Simulation summary

TiZrSn2Sb2 [P4mm] was studied in PET-MAD-S 1.6 (machine-learned potential) (remark: without LO-TO splitting), where its highest zone-center phonon equals 237 cm⁻¹. Cu$_{2}$ZnGeTe$_{3}$S [Cm, no. 8] ([010] axis strained by +3.6%, remaining dimensions unchanged) was studied in PET-OMAD-S (machine-learned potential), where its energy relative to the unstrained cell equals 9.163 meV/atom and its uniaxial stress, positive in tension equals 3.216 GPa. Au$_{2}$CdSiTe$_{4}$ [I-42m, no. 121] was studied in r²SCAN (remark: without LO-TO splitting), where its highest zone-center phonon equals 330 cm⁻¹. In$_{4}$NP$_{2}$As [R3m, no. 160] was studied in r²SCAN, where its lattice constant a equals 4.053 Å, its lattice constant c equals 40.01 Å, its density equals 5.340 g/cm³, its mean distance to the nearest neighbour equals 2.425 Å, its shortest distance from In to its first shell of neighbours equals 2.171 Å and its longest distance from In to its first shell of neighbours equals 2.639 Å.